DFT results

Q: What does HSE06 on r2SCAN geometries give for a Zn atom (bonded to 4 O; 3.68 Å from the defect) at interstitial H (charge -1; as a hydroxyl; nearest metals Zn at 2.2 Å, Ga at 2.4 Å, Ga at 2.6 Å, In at 2.7 Å and Ga at 3.1 Å) in amorphous-phase InGaZnO4 (remark: such values missed their lab check; a learned potential made the glass; the structure isn't a minimum in HSE06; metals trap two of the electrons, and in HSE06 such forms are almost never as stable as charge +1; includes a lasting rearrangement of the glass)?
A: The ⁶⁷Zn quadrupolar coupling constant C_Q is -12.9 MHz.

Q: What does LAK on r2SCAN geometries give for a Zn atom (bonded to 5 O at 1.98 to 2.47 Å) in amorphous ternary oxide containing indium and zinc in a mole ratio of 1 to 3 (defect-free, quenched sample 3) (remark: such values missed their lab check; a learned potential made the glass)?
A: The ⁶⁷Zn quadrupolar coupling constant C_Q is 18.1 MHz.

Q: What does HSE06 on r2SCAN geometries give for a Zn atom (bonded to 4 O; 2.88 Å from the defect) at an O vacancy holding two H (charge +2; as one H on metal and a hydroxyl; the missing O was bonded to 2 In and 1 Ga; nearest metals Ga at 1.7 Å, In at 2.1 Å, Zn at 3.2 Å, In at 3.3 Å and Zn at 3.4 Å) in non-crystalline In–Ga–Zn oxide with [In]:[Ga]:[Zn] = 5:1:6 (remark: such values missed their lab check; a learned potential made the glass)?
A: The ⁶⁷Zn quadrupolar coupling constant C_Q is 11.4 MHz.

Q: What does LAK on r2SCAN geometries give for a Zn atom (bonded to 5 O; 3.70 Å from the defect) at interstitial H (charge -1; as a hydroxyl; nearest metals Zn at 2.4 Å, Zn at 2.4 Å, Zn at 2.6 Å, Zn at 2.7 Å and In at 2.7 Å) in non-crystalline In–Ga–Zn oxide with [In]:[Ga]:[Zn] = 1:3:6 (remark: such values missed their lab check; a learned potential made the glass; it may ionize in a larger cell; metals trap two of the electrons, and in HSE06 such forms are almost never as stable as charge +1)?
A: The ⁶⁷Zn quadrupolar coupling constant C_Q is 9.7 MHz.